{"compound": "amorphous InGaZnO4", "system": "O atom (bonded to 1 In and 3 Zn; 3.22 Å from the defect) at interstitial H (charge +1; as a hydroxyl; nearest metals Ga at 2.5 Å, Zn at 2.5 Å, Zn at 2.7 Å, Ga at 2.7 Å and Ga at 2.8 Å)", "method": "r2SCAN", "remark": "not checked against measurements; a learned potential made the glass; includes a lasting rearrangement of the glass; without the cell's charged background, about 0.2 eV higher per unit of positive charge; with the core hole its sign may differ", "initial-state ΔBE(O 1s) vs. the O mean in the defect-free film [eV]": -0.09, "O 1s binding energy shift in the initial-state approximation, relative to the same atom without the defect [eV]": -0.41}